formula; symmetry; theory; remark; result
pyrite-type PtP2; -; DFT-r2SCAN; -; formation energy -0.79 eV per atom
NbCO4; No. 35; r2SCAN+D4; without LO-TO splitting; highest zone-center phonon 1713 cm⁻¹